Simulation summary

At the HSE06-D3(BJ)//r2SCAN+rVV10 level, the reaction MoF6 → MoF5* + F* at a full inhibitor layer of acetic acid (bound by AcOH + NH2* → C2H3O2* + NH3; 4.3 per nm²) on amorphous Si3N4 with 4.3 NH2 and 4.3 NH per nm² (1.16 nm² cell) (remark: not checked against measurements; from a constrained structure, not a true saddle; its edge-sharing tetrahedra may be unusually reactive; one patch of a glass that a learned potential made; the slab has a lower form) shows an energy of the transition state with respect to the separated reactants of -0.01 eV and a change in transition-state energy on inhibition, inhibited minus uninhibited, most favourable site on each surface of 0.55 eV.
According to HSE06 + Boltzmann transport with a constant mean free path, Cu2Sb [P4/nmm] (r2SCAN structure) (remark: the same calculation in r2SCAN missed its lab check) has an apparent carrier concentration from the magnitude of the mean Hall coefficient at 295 K of 4.39 ×10²² cm⁻³ and a Hall mobility per nm of mean free path at 295 K of 1.20 cm²/(V s).
At the LAK + Boltzmann transport level, C40 VSi2(10-10)-Si surface, clean and flat (cut with its top layer 0.64 Å above the next (Si) layer, termination variant 1, primitive surface cell) (remark: the same calculation in r2SCAN missed its lab check on pure metals) shows a diffuse scattering fraction 1 - p (0 for specular scattering) of 0.326, an excess resistivity × film thickness per surface, thick-film limit, mean over current directions of 9.56 μΩ cm nm, a Δρ·d per surface, thick-film limit, I ∥ [1-210] of 10.90 μΩ cm nm, a Δρ·d per surface, thick-film limit, I ∥ [0001] of 8.22 μΩ cm nm, a fraction of drift momentum lost in electron scattering, 1 - p, before relaxation (0 if specular) of 0.299 and a surface-scattering contribution to the resistivity–thickness product per surface, thick-film limit, for fully diffuse scattering (p = 0) of 29.31 μΩ cm nm.
According to r2SCAN+SOC, hexagonal Zr2Ni12P7 [P-6] (geometry optimized at the r²SCAN level) has a vF (Fermi-surface average) of 1.95 ×10⁵ m/s.
At the HSE06 level, Ca on the Si site (CaSi) in 4H-SiC (Wyckoff 2a site, 4-fold coordinated by C, mean neighbour distance 1.88 Å) (remark: a charge may not be stable; a further charge may be stable) shows a highest stable charge q of 1 e.
At the r2SCAN+rVV10 level, FE BaTiO3 (tetragonal, P4mm, (001) orientation) between the Co-terminated faces of two CoAl(001) electrodes shorted together (BaO-terminated film of 17 cation planes, CoAl electrodes (CsCl structure) coherently strained to the film, sharp interfaces, monodomain) (remark: not checked against measurements; carriers spilled into the film in r2SCAN+rVV10, so barriers and fields reflect a pinned band edge, not the interface) shows a film-center-to-bulk ratio of out-of-plane polarization of 75 %.
According to HSE06 on r2SCAN geometries, an In atom (bonded to 5 O at 2.06 to 2.28 Å) in amorphous In-Ga-Zn-O (In:Ga:Zn = 10:1:1) (quenched sample no. 1, free of defects) (remark: such values missed their lab check, which had only other elements; a learned potential made the glass) has a nuclear quadrupole interaction constant C_Q(¹¹⁵In) of 222 MHz.
At the r2SCAN-D4//ωB97X-D3(BJ) level, the process e⁻ + TaO(NH2) → TaO⁻ + NH2 (DEA, gas phase) (remark: not checked against measurements) shows a minimum energy thermochemically required for the reaction at 0 K of 3.24 eV.
According to r2SCAN+rVV10, wz-AlN:Zn,Si with 16.7% Zn and 16.7% Si as percentages of all cation sites (zero stress, single Al32Zn8Si8N48 SQS, monodomain state) (remark: not checked against measurements) has an e33 of 1.19 C/m², an e31 of -0.52 C/m², an e15 of -0.31 C/m² and a thin-film piezoelectric stress constant e31,f (clamped) of -0.85 C/m².
According to harmonic transition-state theory on optB88-vdW//rev-vdW-DF2, the reaction Al(CH3CH(CH2)CH3)2F* → Al(CH3CH(CH2)CH3)F* + CH3CH(CH2)CH3* on Al/Rh-terminated RhAl(110) (remark: the same calculation in rev-vdW-DF2 missed its lab check on barriers) has a log10(k1/s⁻¹), forward step, T = 200 °C of 7.4, a log10(k1/s⁻¹), forward step, T = 300 °C of 8.4, a log10(k1/s⁻¹), forward step, T = 400 °C of 9.1, a lg(k_rev/s⁻¹) at 300 °C, site-normalised, unit coverages of 8.2 and a log10 of the reaction probability per gas-surface collision at 300 °C of 0.0.
At the r2SCAN+rVV10 level, a free-standing (001) film of 3 cation layers cut from tetragonal (P42/nmc) HfO2 (indexed on a 3.6 × 3.6 × 5.2 Å cell, bare, held to its symmetry) (remark: not checked against measurements; keeps its phase only while its symmetry is held) shows an eff. coordination no., cation layer 1 from the surface, avg. of both faces of 4.5 and an eff. coordination no., cation layer 2 from the surface, avg. of both faces of 5.2.
According to LAK on r2SCAN geometries, a Ga atom (neighbours O at 1.80, 1.83, 1.85 and 1.86 Å; nearest metal Ga at 2.99 Å; 3.25 Å from the defect) at an O vacancy (charge +1; the missing O was bonded to 3 Ga; nearest metals Ga at 1.9 Å, Ga at 2.2 Å, Ga at 2.3 Å, Ga at 3.3 Å and Ga at 3.4 Å) in amorphous-phase Ga2O3 (remark: not checked against measurements; a learned potential made the glass; the isotropic part lacks core polarization; this form is never the stable one in HSE06) has an isotropic average Tr(A)/3 of the ⁶⁹Ga hyperfine tensor of -21.9 MHz, a gallium-69 principal hyperfine value of least magnitude of -20.4 MHz, an intermediate-magnitude principal value of the ⁶⁹Ga hyperfine tensor of -22.2 MHz and a largest-magnitude principal component of the gallium-69 hyperfine interaction of -23.0 MHz.